Simulation summary

At the LAK on r²SCAN geometries level, an O atom (neighbours Ga at 1.90 Å (which has 4 O), Zn at 1.96 Å (4 O), Zn at 2.08 Å (3 O), In at 2.23 Å (5 O); 2.67 Å from the defect) at interstitial H (charge -1; as H on metal; nearest metals Zn at 1.6 Å, Zn at 1.7 Å, Ga at 3.0 Å, In at 3.1 Å and Zn at 3.1 Å) in low-density amorphous InGaZnO4 (5.24 g/cm³) (remark: such values missed their lab check; a learned potential made the glass; usually not the lowest form at this charge; includes a lasting rearrangement of the glass) shows an oxygen-17 quadrupolar coupling C_Q of 2.33 MHz and a ηQ of 0.66.